SnSi5C3Ge3 (P3m1)
functional: PBEsol+D3(BJ)
density of states N(E) averaged over approximately EF ± 0.4 eV: 0.135 states/eV per atom

SnZrS2Se2, free-standing 2D crystal
functional: HSE03
calculated smallest direct gap: 0.702 eV